First-principles data

[MS-B86bl] Ru4AuAl5 (P4/mmm), (101) surface, 8.9 Å film: average DOS within approximately ±0.2 eV of the Fermi level = 0.535 states/eV per atom
[vdW-DF3-opt2] D022 MoNi₃ (I4/mmm), (100) slab, 7.1-Å-thick slab: average DOS within approximately ±0.2 eV of the Fermi level = 0.891 states/eV per atom
[r2SCAN] W₂Co (I4/mcm), (101) slab, 9.2-Å-thick slab: average DOS within approximately ±0.2 eV of the Fermi level = 0.931 states/eV per atom
[rev-vdW-DF2] Nb₄Sn₃ (I4/mmm), (101) slab, 7.0-Å-thick slab: average DOS within approximately ±0.2 eV of the Fermi level = 0.718 states/eV per atom
[HSE06] Ti₂TaNi₂Al₅ (P4/mbm), (100) slab, 4.3-Å-thick slab: average DOS within approximately ±0.2 eV of the Fermi level = 0.471 states/eV per atom
[HSE06] Pd4Au3Sn2 (C2/m), (010) surface, 8.3 Å film (remark: doubtful): average DOS within approximately ±0.2 eV of the Fermi level = 0.282 states/eV per atom
[HSE06] RuPd₂NiGe₂ (P4₂/nmc), (100) slab, 3.7-Å-thick slab: average DOS within approximately ±0.2 eV of the Fermi level = 0.395 states/eV per atom, electron spin polarization in an energy window around E_F = -18.26 %, largest single-site spin moment (m_max) = 0.901 Bohr magnetons
[PBEsol] ordered NbAs₀.₅P₀.₅ (Imm2), (010) slab, 10.2-Å-thick slab: average DOS within approximately ±0.2 eV of the Fermi level = 0.601 states/eV per atom
[LDA] uranium diarsenide (P4/nmm), (100) slab, 9.8-Å-thick slab: average DOS within approximately ±0.2 eV of the Fermi level = 2.167 states/eV per atom, electron spin polarization in an energy window around E_F = 76.02 %, largest single-site spin moment (m_max) = 1.703 Bohr magnetons
[PBEsol+SOC] RhCo₂Ni₂Al₅ (P4/mmm), (101) slab, 5.6-Å-thick slab: average DOS within approximately ±0.2 eV of the Fermi level = 0.675 states/eV per atom, largest single-site spin moment (m_max) = 1.206 Bohr magnetons, magnitude of the largest atomic orbital magnetic moment = 0.088 Bohr magnetons
[LDA] NbPd₄ (I4/m), (100) slab, 6.2-Å-thick slab: average DOS within approximately ±0.2 eV of the Fermi level = 0.951 states/eV per atom
[SCAN+rVV10] scandium monosulfide (P6₃/mmc), (101̄0) slab, 12.3-Å-thick slab: average DOS within approximately ±0.2 eV of the Fermi level = 0.595 states/eV per atom